We ran r²SCAN on tetragonal Sr₂Ag₄Zn₃Ga [P-4m2, tetragonal] and found that its shear elastic modulus is 14.6 GPa, its elastic modulus (E) is 40.5 GPa, its Poisson's coefficient ν is 0.39, its theoretical density is 6.66 g/cm³, its bulk modulus of elasticity is 59.4 GPa and its Ranganathan–Ostoja-Starzewski anisotropy index is 2.3.
We ran r²SCAN on Ru4O3F9 [P1] and found that its average volume per atom is 12 Å³ per atom.
We ran r²SCAN on rhombohedral Na₄Cr₃NpS₈ [R-3m, rhombohedral] and found that its nearest-neighbour bond length d(Cr–S) is 2.48 Å, its nearest-neighbour bond length d(Np–S) is 2.69 Å and its nearest-neighbour bond length d(Na–S) is 2.72 Å.
We ran r²SCAN on orthorhombic Ba₄RhO [Cmcm, orthorhombic] and found that its Ba 5d contribution to N(EF) in states per eV per Ba atom is 0.51, its Rh 4d contribution to N(EF) in states per eV per Rh atom is 0.19 and its O 2p contribution to N(EF) in states per eV per O atom is 0.053.